Computed values

a-SiO2 with a surface OH coverage of 4.1 per nm², reaction C5H13O2Si* + H2 → C5H14O2Si + H* at a full inhibitor layer of trimethoxy(propyl)silane (bound by Si(nPr)(OMe)3 + H* → SiC5H13O2* + CH4O; 2.8 per nm²), 1.45 nm² slab cell, gas phase at 10 Pa by transition-state theory on r2SCAN+rVV10 (remark: this method missed its lab check on layers' densities and losses; one patch of a glass that a learned potential made; the loss may only thin the layer; the slab has a lower form) -> log10 of the net rate per site in s⁻¹ at 150 °C, for this reaction in the absence of competing ones -29.0, log10 of the net rate per site in s⁻¹ at 250 °C, for this reaction in the absence of competing ones -23.1, log10 of the net rate per site in s⁻¹ at 350 °C, for this reaction in the absence of competing ones -19.1, log10 of the net rate per site in s⁻¹ at 450 °C, for this reaction in the absence of competing ones -16.1
Cu2O(100) with 5.6 bridging OH per nm² (a model of copper's native oxide), reaction O-H* + HfCl4 → O-HfCl3* + HCl at a full inhibitor layer of aniline (bound by aniline + OH* → C6H6N* + H2O; 4.2 per nm²), less one molecule per cell,, 1.43 nm² cell, gas at 10 Pa by transition-state theory on optB88-vdW//r2SCAN+rVV10 (remark: not checked against measurements; with estimated vibrations) -> log10 of the net rate per site in s⁻¹ at 150 °C, for this reaction in the absence of competing ones 4.0, log10 of the net rate per site in s⁻¹ at 250 °C, for this reaction in the absence of competing ones 4.0, log10 of the net rate per site in s⁻¹ at 350 °C, for this reaction in the absence of competing ones 3.8
amorphous Si3N4 with 4.3 NH2 and 4.3 NH per nm², reaction [C7H5O2]* + Ru(EtCp)2 → EtCp* + [C7H5O2]Ru(EtCp) (Ru(EtCp)2 = bis(ethylcyclopentadienyl)ruthenium) at a full inhibitor layer of benzoic acid (bound by PhCOOH + NH2* → C7H5O2* + NH3; 4.3 per nm²), less one molecule per cell,, 1.16 nm² cell, gas at 10 Pa by transition-state theory on HSE06-D3(BJ)//r2SCAN+rVV10 (remark: not checked against measurements; from a constrained structure, not a true saddle; its edge-sharing tetrahedra may be unusually reactive; one patch of a glass that a learned potential made; the final products' energy is unknown; the slab has a lower form; with estimated vibrations) -> log10 of the net rate per site in s⁻¹ at 150 °C, for this reaction in the absence of competing ones -78.3, log10 of the net rate per site in s⁻¹ at 250 °C, for this reaction in the absence of competing ones -63.7, log10 of the net rate per site in s⁻¹ at 350 °C, for this reaction in the absence of competing ones -53.6
bare Ru(0001), reaction Hf(NO3)4 → HfN4O12* (with its ring open) at a full inhibitor layer of aniline (bound by aniline → C6H6N* + ½ H2; 1.9 per nm²), 1.57 nm² cell, gas at 10 Pa by transition-state theory on rev-vdW-DF2//r2SCAN+rVV10 (remark: not checked against measurements; from a constrained structure, not a true saddle; with estimated vibrations) -> log10 of the net rate per site in s⁻¹ at 150 °C, for this reaction in the absence of competing ones 4.1, log10 of the net rate per site in s⁻¹ at 250 °C, for this reaction in the absence of competing ones 4.0, log10 of the net rate per site in s⁻¹ at 350 °C, for this reaction in the absence of competing ones 4.0
amorphous Al2O3 with 7.2 OH per nm², reaction Mo(CO)6 → Mo(CO)5* + CO at a full inhibitor layer of (dimethylamino)trimethylsilane (bound by SiMe3(NMe2) + H* → SiC3H9* + C2H7N; 2.7 per nm²), 1.11 nm² cell, gas at 10 Pa by transition-state theory on rev-vdW-DF2//r2SCAN+rVV10 (remark: not checked against measurements; from a constrained structure, not a true saddle; one patch of a glass that a learned potential made; the separated products may be too high; the slab has a lower form; with estimated vibrations) -> log10 of the net rate per site in s⁻¹ at 150 °C, for this reaction in the absence of competing ones -23.1, log10 of the net rate per site in s⁻¹ at 250 °C, for this reaction in the absence of competing ones -18.8, log10 of the net rate per site in s⁻¹ at 350 °C, for this reaction in the absence of competing ones -15.8
bare (110) face of tungsten, reaction MoCl5 → MoCl5* (between the inhibitors) at a full inhibitor layer of hexanethiol (bound by HexSH → C6H13S* + ½ H2; 6.1 per nm²), less one molecule per cell,, 1.48 nm² slab cell, gas phase at 10 Pa by transition-state theory on r2SCAN+rVV10 (remark: not checked against measurements; each molecule is taken to wait as the bound ion; from a constrained structure, not a true saddle; the adsorbed precursor is ionized, so this holds only at about one per cell; the inhibitors move aside, over an unknown barrier; the reference layer relaxed to a lower form; the top may be a constrained point on the way into the layer; with estimated vibrations) -> log10 of the net rate per site in s⁻¹ at 250 °C, for this reaction in the absence of competing ones 1.3, log10 of the net rate per site in s⁻¹ at 400 °C, for this reaction in the absence of competing ones 3.2, log10 of the net rate per site in s⁻¹ at 550 °C, for this reaction in the absence of competing ones 2.6
a-HfO2 with a surface OH coverage of 6.7 per nm², reaction [C4H10O3P]H* + HfI4 → [C4H10O3P]HfI3* + HI at a full inhibitor layer of butylphosphonic acid (bound by BuPO3H2 + OH* → PC4H10O3* + H2O; 3.3 per nm²), 1.19 nm² slab cell, gas phase at 10 Pa by transition-state theory on HSE06-D3(BJ)//r2SCAN+rVV10 (remark: not checked against measurements; from a constrained structure, not a true saddle; one patch of a glass that a learned potential made; the top may be a constrained point on the way into the layer; with estimated vibrations) -> log10 of the net rate per site in s⁻¹ at 150 °C, for this reaction in the absence of competing ones 3.9, log10 of the net rate per site in s⁻¹ at 250 °C, for this reaction in the absence of competing ones 3.3, log10 of the net rate per site in s⁻¹ at 350 °C, for this reaction in the absence of competing ones 2.5
a-TiO2 with a surface OH coverage of 4.1 per nm², reaction [C4H9S]* + Ru(tmm)(CO)3 → [C4H9S]Ru(tmm)(CO)2* + CO (Ru(tmm)(CO)3 = tricarbonyl(trimethylenemethane)ruthenium) at a full inhibitor layer of butanethiol (bound by BuSH + OH* → C4H9S* + H2O; 2.7 per nm²), 1.46 nm² slab cell, gas phase at 10 Pa by transition-state theory on rev-vdW-DF2//r2SCAN+rVV10 (remark: not checked against measurements; from a constrained structure, not a true saddle; one patch of a glass that a learned potential made; with estimated vibrations) -> log10 of the net rate per site in s⁻¹ at 150 °C, for this reaction in the absence of competing ones -10.9, log10 of the net rate per site in s⁻¹ at 250 °C, for this reaction in the absence of competing ones -9.0, log10 of the net rate per site in s⁻¹ at 350 °C, for this reaction in the absence of competing ones -7.7
TiN(111), with a full layer of O in the places of the next N, and H on one O in three, reaction O-H* + Mo(cht)(CO)3 → O-Mo(CO)3(cht·H)* (Mo(cht)(CO)3 = tricarbonyl(cycloheptatriene)molybdenum), 0.93 nm² cell, gas at 10 Pa by transition-state theory on r2SCAN+rVV10 (remark: this method missed its lab check on sticking probabilities; a higher saddle may lie on the way; a lower path may exist; a structure isn't fully relaxed; crowded by its periodic images; the product can fall back, so it assumes a further step that takes 1 s; with estimated vibrations) -> log10 of the net rate per site in s⁻¹ at 150 °C, for this reaction in the absence of competing ones -6.7, log10 of the net rate per site in s⁻¹ at 250 °C, for this reaction in the absence of competing ones -8.1, log10 of the net rate per site in s⁻¹ at 350 °C, for this reaction in the absence of competing ones -9.1, log10 of the net rate per site in s⁻¹ at 450 °C, for this reaction in the absence of competing ones -9.7
a-WO3 with 4.1 OH/nm² (W native oxide model), reaction Hf(NMe2)4 → HfC8H24N4(H2)* (in which the surface's O-H bond parts, with what it took from the surface in brackets; Hf(NMe2)4 = tetrakis(dimethylamido)hafnium) at a full inhibitor layer of acetic acid (bound by AcOH + OH* → C2H3O2* + H2O; 3.4 per nm²), less one molecule per cell,, 1.46 nm² slab cell, gas phase at 10 Pa by transition-state theory on optB88-vdW//r2SCAN+rVV10 (remark: not checked against measurements; one patch of a glass that a learned potential made; with estimated vibrations) -> log10 of the net rate per site in s⁻¹ at 150 °C, for this reaction in the absence of competing ones 3.9, log10 of the net rate per site in s⁻¹ at 250 °C, for this reaction in the absence of competing ones 3.1, log10 of the net rate per site in s⁻¹ at 350 °C, for this reaction in the absence of competing ones 1.8
bare (111) face of copper, reaction Ru(EtCp)2 → C14H17Ru* + H* (by C-H scission; Ru(EtCp)2 = bis(ethylcyclopentadienyl)ruthenium) at a full inhibitor layer of 1,3-dimethylimidazol-2-ylidene (bound by IMe → C5H7N2* + ½ H2; 3.4 per nm²), less one molecule per cell,, 1.48 nm² slab cell, gas phase at 10 Pa by transition-state theory on r2SCAN+rVV10 (remark: not checked against measurements; an unconfirmed saddle; assumes that the H is carried off; with estimated vibrations) -> log10 of the net rate per site in s⁻¹ at 150 °C, for this reaction in the absence of competing ones -8.6, log10 of the net rate per site in s⁻¹ at 250 °C, for this reaction in the absence of competing ones -7.1, log10 of the net rate per site in s⁻¹ at 350 °C, for this reaction in the absence of competing ones -6.0
bare Mo(110), reaction Mo(cht)(CO)3 → Mo(cht)(CO)2* + CO* (Mo(cht)(CO)3 = tricarbonyl(cycloheptatriene)molybdenum), 1.12 nm² cell, gas at 10 Pa by transition-state theory on r2SCAN+rVV10 (remark: this method missed its lab check on sticking probabilities; a higher saddle may lie on the way; the adsorbed molecule has a nearly broken bond; the product can fall back, so it assumes a further step that takes 1 s) -> log10 of the net rate per site in s⁻¹ at 150 °C, for this reaction in the absence of competing ones 2.4, log10 of the net rate per site in s⁻¹ at 250 °C, for this reaction in the absence of competing ones 2.0, log10 of the net rate per site in s⁻¹ at 350 °C, for this reaction in the absence of competing ones 1.6, log10 of the net rate per site in s⁻¹ at 450 °C, for this reaction in the absence of competing ones 1.4